Q: What does r2SCAN give for Cu in dilute solid solution in orthorhombic TcCoB (space group Pnma)?
A: The copper heat of solution is 0.84 eV, the solution energy of Cu referenced to its chemical potential at saturation is 0.84 eV, the V(cell with one Cu solute) − V(pristine cell) is 1.4 Å3 and the solution enthalpy difference (at saturation minus from the element) is 0.00 eV.

In experiments on PbSe (Fm-3m), the density is 8.15 g/cm³ (300 K).
Q: What does rev-vdW-DF2 give for orthorhombic lead selenide (space group Cmcm)?
A: The ρ is 8.26 g/cm3 and the formation energy ΔE$_{cp}$ relative to the most competing phases is 45 meV atom⁻¹.

Q: What does r2SCAN give for triclinic K$_2$NaSrCaY$_3$Mn$_4$O$_{16}$ (space group P1)?
A: The ρ is 4.71 g/cm3, the formation energy ΔE$_{cp}$ relative to the most competing phases is 34 meV atom⁻¹ and the E$_{coh}$ is 5.46 eV per atom.

Task: estimate the r2SCAN+rVV10 result for orthorhombic Y$_2$C$_2$Te (space group Pnma).
Answer: elastic shear modulus 45 GPa and modulus of elasticity in tension 115 GPa

Q: What does r2SCAN give for a (10$\bar{1}$1) slab of trigonal W$_{35}$C$_{37}$ (space group P3m1)?
A: The γ$_{surf}$ is 3.67 J m⁻².

Q: What does r2SCAN give for a neutral Fe vacancy in MnFe3Al4 (space group I4/mmm) (Fe-rich)?
A: The E$_f$ is 0.43 eV.

Task: estimate the r2SCAN result for Heusler Rh$_2$MnPb.
Answer: ρ 12.10 g/cm3, formation energy ΔE$_{cp}$ relative to the most competing phases 4 meV atom⁻¹, E$_{coh}$ 4.52 eV per atom and electronic DOS g(E$_F$) 0.32 per eV per atom

Q: What does r2SCAN give for a (121) slab of orthorhombic lithium iron nitride (space group Ibam)?
A: The ionization energy is 2.77 eV.

Q: What does r2SCAN give for Sc4V6C9 (space group Cm)?
A: The average volume per atom is 10.6 A^3/atom.

Task: estimate the r2SCAN result for monoclinic La$_2$InAlTa$_2$O$_{10}$ (space group C2/c).
Answer: K$_0$ 90 GPa

Q: What does r2SCAN give for NaPaO3 (space group Pnma)?
A: The K$_0$ is 88 GPa.

Q: What does r2SCAN give for orthorhombic Sc$_3$SeS$_2$ (space group Immm)?
A: The average volume per atom is 18.6 A^3/atom.